FeCu2Co2Pt4 (space group #8) / GAM (remark: doubtful: it includes the strain energy of another functional's geometry) / mixing energy relative to Fe3Co2Pt4 and Cu3Co2Pt4 in the C2/m structure: 5.752 meV per atom